DFT results

PET-OMat-S (machine-learned potential) predicts that the (110) surface of Fe2Co (Cmme) (4.6 Å film) has a γ_surf of 2.6 J/m^2. LDA predicts that a Tl₂BiSbSe₄(010) slab (C2/m, monoclinic) (6.3 Å slab) (remark: doubtful: it includes the strain energy of another functional's geometry) has a γ_surf of 0.6 J/m^2. PBE predicts that the (11-20) surface of BeZnS2 (R3m) (9.0 Å film) (remark: doubtful: it includes the strain energy of another functional's geometry) has a γ_surf of 0.4 J/m^2. PBE+D4 gives an ordered Cs₀.₅Rb₀.₅H(112̄0) slab (R3̄m, rhombohedral) (10.7 Å slab) (remark: doubtful: it includes the strain energy of another functional's geometry) a γ_surf of 0.3 J/m^2. PBE predicts that an orthorhombic magnesium silicon nitride(100) slab (Pna2₁, orthorhombic) (13.3 Å slab) has a γ_surf of 1.9 J/m^2. r2SCAN gives a rock-salt silver chloride(110) slab (Fm3̄m, cubic) (3.9 Å slab) a γ_surf of 0.3 J/m^2. r2SCAN predicts that a HfWO₄(010) slab (Cmmm, orthorhombic) (10.5 Å slab) (remark: doubtful: it includes the strain energy of another functional's geometry) has a γ_surf of 1.0 J/m^2. PBE gives a PdNiGe₂(110) slab (Pmm2, orthorhombic) (4.8 Å slab) a γ_surf of 0.6 J/m^2. WC predicts that a MoSi₃C₄(112̄0) slab (P3m1, trigonal) (7.8 Å slab) (remark: doubtful: it includes the strain energy of another functional's geometry) has a γ_surf of 2.6 J/m^2. r2SCAN gives the (11-20) surface of HfVN2 (P-6m2) (4.4 Å film) a γ_surf of 2.2 J/m^2. MACE-MPA-0 (machine-learned potential) gives a hcp lead(101̄0) slab (17.9 Å slab) a γ_surf of 0.3 J/m^2. As measured, Pb (Fm-3m) has a mean surface energy of 0.62 J/m² (high temperature, near melting point). PBE gives the (010) surface of MgZn2O3 (Imm2) (4.9 Å film) a γ_surf of 0.9 J/m^2. PBEsol gives the (110) surface of MnNi2Al (Fm-3m) (4.0 Å film) a γ_surf of 2.0 J/m^2. r2SCAN predicts that the (010) surface of TaWO4 (Cmmm) (14.1 Å film) has a γ_surf of 1.4 J/m^2. r²SCAN+D4 predicts that the (111) surface of AuBi2 (Fm-3m) (4.1 Å film) (remark: doubtful: it includes the strain energy of another functional's geometry) has a γ_surf of 0.5 J/m^2. revPBE gives a pyrite palladium diselenide(010) slab (9.4 Å slab) (remark: doubtful: it includes the strain energy of another functional's geometry) a γ_surf of -0.1 J/m^2. PBEsol gives a TiTaNb₂C₄(110) slab (P4mm, tetragonal) (6.6 Å slab) a γ_surf of 1.7 J/m^2. MACE-MPA-0 (machine-learned potential) gives an ordered Mg₀.₅Zn₀.₅O(101̄0) slab (R3̄m, rhombohedral) (4.4 Å slab) a γ_surf of 1.8 J/m^2. revTPSS gives a Li₂SnN₂(101̄1) slab (P3̄m1, trigonal) (5.1 Å slab) (remark: doubtful: it includes the strain energy of another functional's geometry) a γ_surf of 0.9 J/m^2. SevenNet-l3i5 (machine-learned potential) predicts that a Ge₂SiC(112̄0) slab (P3m1, trigonal) (7.2 Å slab) has a γ_surf of 0.7 J/m^2. PBE predicts that a Sc₂InAlN₄(010) slab (C2/m, monoclinic) (6.4 Å slab) has a γ_surf of 1.9 J/m^2. r2SCAN predicts that the (001) surface of NiAsSe (P213) (5.9 Å film) (remark: doubtful: it includes the strain energy of another functional's geometry) has a γ_surf of 0.6 J/m^2. PET-OMAD-S (machine-learned potential) gives a rock-salt zinc oxide(001) slab (10.7 Å slab) a γ_surf of 0.7 J/m^2. SevenNet-l3i5 (machine-learned potential) gives a CoPtCu(112̄0) slab (P3m1, trigonal) (6.6 Å slab) a γ_surf of 1.8 J/m^2. LDA gives the (110) surface of rock-salt TiN (Fm-3m) (4.5 Å film) a γ_surf of 3.5 J/m^2. PET-MAD-S 1.6 (machine-learned potential) gives the (001) surface of TiRu2 (I41/amd) (5.9 Å film) a γ_surf of 2.5 J/m^2. MACE-MPA-0 (machine-learned potential) predicts that the (110) surface of Ru3Ni (Cmc21) (4.5 Å film) has a γ_surf of 2.7 J/m^2. rVV10 gives the (100) surface of HfO2 (P42/nmc) (9.0 Å film) (remark: doubtful: it includes the strain energy of another functional's geometry) a γ_surf of 1.9 J/m^2. PBEsol predicts that the (110) surface of rock-salt CaTe (Fm-3m) (8.9 Å film) has a γ_surf of 0.7 J/m^2. PBE predicts that a NbGaC₂(112̄0) slab (P3̄m1, trigonal) (3.5 Å slab) (remark: doubtful: it includes the strain energy of another functional's geometry) has a γ_surf of 1.7 J/m^2. r²SCAN+rVV10 gives a Heusler ZrCo₂Sn(110) slab (Fm3̄m, cubic) (8.8 Å slab) (remark: doubtful: it includes the strain energy of another functional's geometry) a γ_surf of 2.2 J/m^2. PBE gives an ordered PbSe₀.₅S₀.₅(110) slab (P4/mmm, tetragonal) (12.2 Å slab) a γ_surf of 0.1 J/m^2.